DFT results

According to rev-vdW-DF2, solid Mg(thd)2(tmeda) (molecular crystal, space group P21/c, 4 formula units per primitive cell, an ordered model of a disordered crystal) has a ⟨Mg–O⟩ of 2.026 Å, a ⟨Mg–N⟩ of 2.286 Å, a nearest H–H distance between neighbouring molecules of 2.24 Å, a nearest C–H distance between neighboring molecules of 2.85 Å and a nearest C–C distance between neighbouring molecules of 3.52 Å.